First-principles data

| Crystal | Symmetry | System | Method | Remark | Result |
|---|---|---|---|---|---|
| dication [Cu(C<sub>2</sub>H<sub>8</sub>N<sub>2</sub>)<sub>2</sub>(H<sub>2</sub>O)<sub>2</sub>]²⁺ in water | - | octahedral, doublet, ligand bound by 4 amine N; ligand, in any protonation state: ethylenediamine | B3LYP-D4/C-PCM with no outer waters | - | r(O–H) for the most positive H 0.970 angstrom; zero-point energy correction 726.5 kJ mol⁻¹; coordination number of copper 6 |
| Al(N(CH3)2)Br2 adsorbed on Al/Sc-terminated Al3Sc(111) | - | - | detailed balance with unit sticking on r2SCAN+rVV10//rev-vdW-DF2 | the same calculation in rev-vdW-DF2 missed its lab check on binding energies | lg(k<sub>des</sub>/s⁻¹) at T = 200 °C -3.8; lg(k<sub>des</sub>/s⁻¹) at T = 300 °C 0.0; lg(k<sub>des</sub>/s⁻¹) at T = 400 °C 2.7 |
| non-crystalline In–Ga–Zn oxide with [In]:[Ga]:[Zn] = 1:1:2 | - | Ga atom (bonded to 4 O; 2.34 Å from the defect) at interstitial H (charge +1; as a hydroxyl; nearest metals Ga at 2.3 Å, Zn at 2.4 Å, Ga at 2.7 Å, Zn at 2.9 Å and Ga at 3.6 Å) | HSE06 on r2SCAN geometries | such values missed their lab check; a learned potential made the glass | ⁷¹Ga NMR quadrupolar coupling parameter C_Q -18.1 MHz |
| monoclinic ordered In<sub>0.125</sub>Al<sub>0.875</sub>N | Cm | titanium at the aluminum position (Ti<sub>Al</sub>), ordered alloy, Wyckoff position 4b, coordinated by 4 N at an average distance of 1.90 Å | HSE06 | this method missed its lab check on levels | full width at half maximum of the emission band at 300 K for hole capture at charge 0 0.64 eV |
| free-standing (110) film of 10 cation layers cut from zinc blende (F-43m) AlN | - | Miller indices referred to a 4.4 × 4.4 × 4.4 Å cell, 2×2 surface cell, 3 H<sub>2</sub>O adsorbed per 54 Å² cell on each surface | r2SCAN+rVV10 | not checked against measurements | out-of-plane distance between metal-ion layers 1 and 2, numbered from each free surface and averaged over the two 1.584 angstrom; out-of-plane distance between metal-ion layers 2 and 3, numbered from each free surface and averaged over the two 1.526 angstrom; out-of-plane distance between metal-ion layers 3 and 4, numbered from each free surface and averaged over the two 1.552 angstrom; out-of-plane distance between metal-ion layers 4 and 5, numbered from each free surface and averaged over the two 1.538 angstrom; out-of-plane distance between metal-ion layers 5 and 6, numbered from each free surface and averaged over the two 1.547 angstrom |
| BaAg5 | P6/mmm | - | TASK | not checked against measurements | ρ₀λ product along a (constant mean free path approximation) 24.0 ×10⁻¹⁶ Ω m²; ρ₀λ product along c (constant mean free path approximation) 8.46 ×10⁻¹⁶ Ω m²; directionally averaged resistivity–mean free path product, constant-λ approximation 14.9 ×10⁻¹⁶ Ω m² |
| overlayer of CH on Si-terminated NiSi<sub>2</sub>(111) | - | lateral cell area: 1.15 nm² | optB88-vdW//rev-vdW-DF2 | not checked against measurements; the surface itself rearranges; lies above a mixture of thinner and denser layers in rev-vdW-DF2 | adlayer formation energy per adsorbate at 3.5/nm², with gaseous CH<sub>4</sub> and H<sub>2</sub> as reference states 1.69 eV |
| orthorhombic In<sub>4</sub>RhCa | Pmma | b < c < a | r²SCAN | - | lattice parameter a 8.683 angstrom; unit-cell parameter b 4.264 angstrom; c-axis lattice parameter 7.465 angstrom |
| perovskite polymorph of SrSnO<sub>3</sub> | - | (111) epitaxial film at a biaxial misfit strain of -2%, P21/c phase, pseudocubic axes chosen so that a ≤ b ≤ c | r2SCAN+rVV10 | not checked against measurements | lattice parameter a 4.002 angstrom; unit cell parameter b 4.007 angstrom; c-axis lattice constant 4.007 angstrom; formula unit volume V<sub>fu</sub> 64.20 Å3; mean bridging-anion bond angle between neighbouring octahedra 157.4 deg; maximum deviation from 90° of the angles between lattice vectors 1.4 deg |
| gas-phase ion-pair dissociation e⁻ + RhOBr → RhBr⁺ + O⁻ + e⁻ | - | - | ωB97M-V//ωB97X-D3(BJ) | not checked against measurements; unsure, as CCSD(T) disagrees | thermochemical threshold at 0 K 10.80 eV |
| amorphous Al<sub>2</sub>O<sub>3</sub> film surface with an areal OH density of 7.2/nm² | - | reaction Mo(CO)6 → Mo(CO)5* + CO at a full inhibitor layer of butyl(dimethylamino)dimethylsilane (bound by SiMe2(nBu)(NMe2) + H* → SiC6H15* + C2H7N; 2.7 per nm²), 1.11 nm² slab cell, gas phase at 10 Pa | transition-state theory on rev-vdW-DF2//r2SCAN+rVV10 | not checked against measurements; from a constrained structure, not a true saddle; one patch of a glass that a learned potential made; the final products' energy is unknown; the slab has a lower form; with estimated vibrations | common logarithm of the net per-site reaction rate in s⁻¹ at 150 °C, competition from other reactions ignored -67.3; common logarithm of the net per-site reaction rate in s⁻¹ at 250 °C, competition from other reactions ignored -54.5; common logarithm of the net per-site reaction rate in s⁻¹ at 350 °C, competition from other reactions ignored -45.8 |
| NO on the bare rhodium (111) surface | - | molecular adsorption, coverage 1.01 nm⁻² | vdW-DF2 | - | closest bonding distance of adsorbate N to surface Rh 2.08 angstrom |
| a-InGaO (In:Ga = 1:1) | - | mean spectrum of 8 random O atoms, pristine, quenched model 1, 1 eV broadening, energies calibrated against the measured ZnO peak | LAK with a full core hole on r2SCAN geometries | such values missed their lab check; a learned potential made the glass | photon energy at which the O K-edge absorption cross section first reaches 0.25 Mb 531.59 eV; O K-edge XAS centroid (528–548 eV) 538.53 eV; position of the 1st of 2 absorption peaks at the O K edge 534.4 eV; O K-edge absorption peak energy (2nd of 2 peaks) 538.3 eV |
| (2×2) phase of fcc-site O on Ir(111) at 1/4 ML coverage | - | S atom (bonded to H and C, and to Ir of the surface; donating an H bond to O) of intact adsorbed BuSH, surface coverage 0.98 nm⁻² | r2SCAN ΔSCF on r2SCAN+rVV10 geometries | not checked against measurements | core-level S 2p3/2 binding-energy shift (relative to S bonded to H and C in gaseous BuSH, after adding the adsorbate-free surface's work function) 0.01 eV; initial-state part of the S 2p3/2 shift (relative to S bonded to H and C in gaseous BuSH, after adding the adsorbate-free surface's work function) 2.87 eV; final-state (screening) part of the S 2p3/2 shift (relative to S bonded to H and C in gaseous BuSH, after adding the adsorbate-free surface's work function) -2.86 eV |
| cubic wolfram (W) | Im-3m | diffusion of interstitial phosphorus | r2SCAN+rVV10 + harmonic transition-state theory on rescaled r2SCAN geometries and vibrations | not checked against measurements; the barrier differs much at the rougher settings that chose the path; most of the impurity would be trapped at vacancies, so a measured diffusivity would be lower | log10 of the diffusion coefficient in m²/s at 100 °C -12.7; log10 of the diffusion coefficient in m²/s at 400 °C -10.3; log10 of the diffusion coefficient in m²/s at 800 °C -9.2; Arrhenius activation energy E<sub>a</sub> of diffusion at 400 °C 0.40 eV; log10 of the diffusion pre-exponential factor D<sub>0</sub> (m²/s) at 400 °C -7.3 |
| hydroxylated (-111)-oriented monoclinic HfO<sub>2</sub> surface with 2.3 × 10¹⁴ terminal and 2.3 × 10¹⁴ bridging OH per cm² | - | band of the O-H stretch of OH bonded to Hf (one mode per cell) at the reacting site before the step O-H* + ZnEt2 → O-ZnEt* + C2H6, A<sub>cell</sub> = 1.3 nm² | r2SCAN+rVV10 | such values missed their lab check in r2SCAN+rVV10 | harmonic vibrational frequency 3809 cm⁻¹; ν<sub>anh</sub> (Morse estimate) 3623 cm⁻¹; ω<sub>harm</sub> (D in place of H) 2772 cm⁻¹ |
| 4H-carborundum | - | hydrogen–nitrogen complex (H<sub>i</sub>–N<sub>i</sub>), 4H polytype, charge +1, spin 1/2, about Cs symmetry, nucleus: H with 1 C at 1.09 Å, part of the defect, 1.98 Å from the atom with the most spin | r2SCAN on HSE06 geometries | - | ¹H isotropic hyperfine coupling constant -14.3 MHz; electron–nuclear dipolar coupling A<sub>dip</sub> of ¹H (A∥ = A<sub>iso</sub> + 2A_dip) 5.54 MHz; spin-up minus spin-down electron count in the atom's Voronoi cell 0.008 electrons |
| bilayer of α-In2Se3-type Ga2S3 (fourfold side down) in AbBcA AcCbA stacking | - | sites labeled bottom to top, uppercase for anions and lowercase for cations | LDA | not checked against measurements | energy relative to AbBcA BaAcB stacking 58.80 meV per unit cell; spacing of the atomic planes bounding the van der Waals gap 3.726 angstrom; electrostatic potential jump from the vacuum below to the vacuum above -2982.0 mV |
| dissociative ionization of gas-phase RuH(CO) by electron impact to give Ru(CO)⁺ + H + 2e⁻ | - | - | CCSD(T)//ωB97X-D3(BJ) | not checked against measurements | thermochemical threshold at 0 K 10.41 eV |
| reaction Ru(dmbd)(CO)3(g) + 6 Al(C2H5)3(g) → RuAl6(s) + dmbd(g) + 9 C2H4(g) + 9 C2H6(g) + 3 CO(g) | - | dmbd: 2,3-dimethylbutadiene | ωB97M-V with measured sublimation enthalpies and rev-vdW-DF2's formation energy of the solid | this method missed its lab check | enthalpy of reaction at 298 K 1.06 eV |
| wurtzite GaN with Sc on 25% of the cation sites | - | stress-free, one quasi-random Ga36Sc12N48 cell, uniform polarization reversal through the layered hexagonal structure | LDA | not checked against measurements | switching barrier E<sub>b</sub> 252.1 meV per formula unit; energy of the polarization-reversed state with respect to the starting state, for a fixed dopant arrangement 2.0 meV per formula unit |
| ceria (cerium(IV) oxide) | Fm-3m | silicon interstitial defect (Si<sub>i</sub>), using elemental reference phases for the atomic chemical potentials | r2SCAN with HSE06 band edges | a lower state may be missing; an unsure finite-size correction; not checked against measurements | formation energy ΔE<sub>f</sub> with the Fermi level at the center of the bandgap -2.61 eV; q minimizing the formation energy E<sub>f</sub>(q) at E<sub>F</sub> = E<sub>g</sub>/2 above the VBM 4 e |
| the reaction Ta(NH2)Br5* → Ta(NH2)Br4* + Br* on N-terminated ε-TaN(10-11) | - | - | optB88-vdW//rev-vdW-DF2 | the same calculation in rev-vdW-DF2 missed its lab check; no saddle, as the path falls straight to the products; a reactant or product has no intact minimum; further bonds break past the saddle | energy of the highest point on the proposed path relative to the adsorbed reactant 0.03 eV |
| H-terminated Ge(100)-(2×1) (one H per dimer atom) | - | band of the rock of CH3 bonded to Si (mixed with the antisymmetric Si-C stretch of CH3 bonded to Si; the 2nd highest in wavenumber of 3 such; 2 modes per cell) at the reacting site after the step Ge-H* + SiMe3(NMe2) → Ge-SiMe3* + HNMe2, A<sub>cell</sub> = 1.3 nm² | rev-vdW-DF2 | the product may have lower forms | intensity-weighted average harmonic wavenumber 729 cm⁻¹ |